Cd2Hg2Te3S (P1, triclinic) by optB88-vdW (remark: doubtful: it includes the strain energy of another functional's geometry) → formation energy -0.33 eV per atom
VWMoPd (P4/nmm) by GGA-PBEsol → density of states within about 0.4 eV of the Fermi energy 0.714 states/eV per atom, energy difference ΔE with respect to the I4mm ordered configuration 40.81 meV/atom
RaP2O6 (P-31m, trigonal), lattice fixed to that of RaAs2O6 by SCAN → computed energy gap 3.96 eV
In2Al5P3As4 (R3m, rhombohedral), P = 3 GPa by GFN1-xTB (tight binding) → average volume per atom 21.9 Å³ per atom
Ag3Sn2 (C2/m, monoclinic) by HSE12s → computed energy gap 0.00 eV
γ-selenium dioxide (Pmc21, orthorhombic), biaxial ε_∥ = -1%, (001) plane by r2SCAN+D3(BJ) → first-shell O bond distance (max.) 1.808 Å, out-of-plane strain ε_⊥ for the (001) orientation 1.245 %
CrRuFe2 (P4/mmm) by GGA-PBEsol (remark: doubtful) → average volume per atom 11.4 Å³ per atom
MgHg3STe3 (Amm2, orthorhombic) by vdW-DF-cx → average volume per atom 31.5 Å³ per atom
MoPt3 (Pm-3m, cubic) by HSE → elastic tensor component C44 145.4 GPa, largest on-site spin moment 1.892 Bohr magnetons, Hill-averaged Poisson ratio 0.322, isotropic aggregate V_P 4.747 km s⁻¹, polycrystalline shear wave velocity 2.431 km s⁻¹, Debye temperature Θ_D from the average sound velocity 326.6 K
VPt4Se10 (C2/m, monoclinic) by MVS → density of states within about 0.4 eV of the Fermi energy 0.278 states/eV per atom, spin polarization near the Fermi level 61.03 %, largest on-site spin moment 1.522 Bohr magnetons
ZrTi2VC4 (C2/m, monoclinic) by GFN1-xTB (tight binding) → Hill shear modulus 122.2 GPa, Hill Young's modulus E_H 314.5 GPa, Hill-averaged Poisson ratio 0.287, isotropic aggregate V_P 8.217 km s⁻¹, polycrystalline shear wave velocity 4.491 km s⁻¹, Debye temperature Θ_D from the average sound velocity 696.8 K
Ni6CoSi7 (P4/mmm, tetragonal), biaxial ε_∥ = -1%, (100) plane by HSE → density of states within about 0.4 eV of the Fermi energy 0.216 states/eV per atom, energy relative to the unstrained structure 0.493 meV/atom, average in-plane stress (tensile positive) -0.168 GPa
HfAuSi2 (P4/nmm) by r²SCAN → average volume per atom 16.8 Å³ per atom
ordered FeGa0.2Al0.8 (P4/mmm, tetragonal) by OFR2 (remark: doubtful: it includes the strain energy of another functional's geometry) → formation energy -0.24 eV per atom
SiSe3 (P21/m) by r2SCAN+rVV10 → average distance from the Si site to its 6 nearest neighbors 2.560 Å
Co2NiGa3 (P4/mmm, tetragonal), -1.5% biaxial strain parallel to (001), zero out-of-plane strain by GGA-PBEsol → density of states within about 0.2 eV of the Fermi energy 0.493 states/eV per atom, energy relative to the unstrained structure 7.286 meV/atom, average in-plane stress (tensile positive) -6.663 GPa